DFT results

Within DFT-PBEsol, ordered MgSi₀.₅Ge₀.₅O₃ in Cm, No. 8 is found to have a hole mass (harmonic mean over directions) of 2.696 m_e, a shear modulus (Hill average) of 75.47 GPa, a Young's modulus (Hill average) of 189.4 GPa, a highest zone-centre vibration of the computed cell of 989.6 cm⁻¹, an energy of mixing from MgGeO3 and MgSiO3 in the C2/m structure of 10.62 meV/atom and a Poisson's ratio (Hill average) of 0.255.
A two-dimensional crystal of palladium thiophosphate in P3̄m1, No. 164 (number of layers: 1) was studied in DFT-r2SCAN (remark: doubtful), where its hole mass (harmonic mean over directions) equals 1.107 m_e.
ordered In₀.₂Ga₀.₄Al₀.₄As in Cm, No. 8 was studied in DFT-PBE, where its hole mass (harmonic mean over directions) equals 0.102 m_e.
ordered SnS₀.₅Se₀.₅ in P2₁/m, No. 11 was studied in GLLB-SC, where its hole mass (harmonic mean over directions) equals 0.294 m_e.
Within LAK, In2AlGaO6 in Cm (remark: doubtful) is found to have a hole mass (harmonic mean over directions) of 4.956 m_e.
Within PBE+D3, a two-dimensional crystal of GaTeCl in Pnnm, No. 58 (number of layers: 2) is found to have a hole mass (harmonic mean over directions) of 0.320 m_e.
Within DFT (LDA), SnZnSe₂ in R3m, No. 160 is found to have a hole mass (harmonic mean over directions) of 0.333 m_e.
ordered Mg₀.₂Cd₀.₈S₀.₂Se₀.₈ in Imm2, No. 44 was studied in DFT-PBEsol, where its hole mass (harmonic mean over directions) equals 0.238 m_e, its shear modulus (Hill average) equals 15.57 GPa and its Young's modulus (Hill average) equals 42.56 GPa.
ordered Zn₀.₅Cd₀.₅CO₃ in R3̄, No. 148 was studied in DFT-PBEsol, where its hole mass (harmonic mean over directions) equals 1.698 m_e, its highest zone-centre vibration of the computed cell equals 1395 cm⁻¹ and its energy of mixing from CdCO3 and ZnCO3 in the R-3c structure equals -0.619 meV/atom.
Within PBE+D3(BJ), a sheet of Mo2S3Se in C2/m (2 layers) is found to have a hole mass (harmonic mean over directions) of 0.904 m_e.
ordered Zn₀.₆Cd₀.₄S₀.₆Se₀.₄ in Cm, No. 8 was studied in DFT-PBE, where its hole mass (harmonic mean over directions) equals 0.271 m_e and its energy of mixing from Cd5S3Se2 and Zn5S3Se2 in the Cm structure equals 8.286 meV/atom.
A two-dimensional crystal of indium monotelluride in P6̄m2, No. 187 (number of layers: 1) was studied in PBE+D3(BJ), where its hole mass (harmonic mean over directions) equals 3.470 m_e.